Crystal & System & Functional & Remark & Result \\
\hline
atomic P on the Rh(111) surface & 1.8 P atoms/nm², most stable site & BEEF-vdW on rescaled rev-vdW-DF2 geometries & the same calculation in rev-vdW-DF2 missed its lab check on pure metals & reaction energy ΔE of PH3(g) → P(ads) + 3/2 H2(g) (ΔE < 0 exothermic) -2.05 eV \\
atomic Cl on the Mo/Si-terminated tetragonal MoSi2(110) surface & 1.9 Cl atoms/nm², most stable site & rev-vdW-DF2 & this method missed its lab check on pure metals & E_ads of Cl vs. HCl(g) − ½ H2(g), negative if exothermic -1.44 eV \\
one N2 molecule on free-standing pristine graphene & - & RPBE-D3(0) on r2SCAN+rVV10 geometries & r2SCAN+rVV10 missed its lab check on the few such cases measured & ΔE_ads in the physisorption well (negative when bound) -0.118 eV \\
one Cl2 molecule on a free-standing h-BN monolayer with a pore of four hexagons fused like pyrene (16 atoms removed), each of the 10 pore-edge atoms saturated by one H & inequivalent top and bottom sides of the relaxed defect, top assigned to one of them by convention & r2SCAN+rVV10 & r2SCAN+rVV10 missed its lab check on the few such cases measured; the molecule can also react with the sheet & adsorption energy (in its physisorption well on the way in from above, negative if bound) -0.284 eV \\
one He atom on free-standing monolayer 1H-MoSe2 with one Se vacancy in the upper face & - & HSE06-D3(BJ) on r2SCAN+rVV10 geometries & r2SCAN+rVV10 missed its lab check on the few such cases measured & adsorption energy in the physisorption well on the upper side, negative if bound -0.036 eV \\
adatom of silicon on the (100)-oriented tungsten surface & Si at 1.2 at./nm², strongest binding site & rev-vdW-DF2 & this method missed its lab check on pure metals & E_ads(Si) referenced to Si(s), negative if exothermic -2.14 eV \\
atomic boron adsorbed on the silicon-terminated (10-12) surface of NbSi2 & B at 1.0 at./nm², strongest binding site & rev-vdW-DF2 & this method missed its lab check on pure metals & reaction energy ΔE of BH3(g) → B(ads) + 3/2 H2(g) (ΔE < 0 exothermic) -1.18 eV \\